At the PBEsol level, a neutral Hf vacancy (site 2 of 2) in Hf2GeSiO8 [I-4] (24-atom cell) shows a total spin moment per cell of 4 μB and a highest spin magnetic moment among all atomic sites of 0.576 μB.